DFT results

formula  symmetry  case  theory  remark  result
BSF  P21/m  neutral boron vacancy (VB), calculated in a cell of 24 atoms  DD-r²SCANH  doubtful: a hybrid seldom loses a moment, so this one has probably kept a false state from its start  calculated largest spacing between adjacent energy levels near the Fermi level 3.548 eV; calculated energy of the lowest unoccupied state relative to the highest occupied state 0.000 eV; total spin moment m_s of the cell 0.000 μ_B; maximum local spin moment 0.000 μ_B
(11-20) YCu2As2 surface  P-3m1  film thickness 8.1 Å  N12  -  DOS within ~0.2 eV of E_F 0.487 states/eV per atom
ZrNi2Ge3  I4/mmm  bismuth substituting for germanium (BiGe) (5-fold site), 1 of 12 replaced  rVV10  doubtful: it includes the strain energy of another functional's geometry  substitution energy 1.82 eV
Ti6FeIn2  P-62m  hafnium substituting for titanium (HfTi) (13-fold site), 1 of 18 replaced  r²SCAN-L  doubtful: it includes the strain energy of another functional's geometry  substitution energy 0.04 eV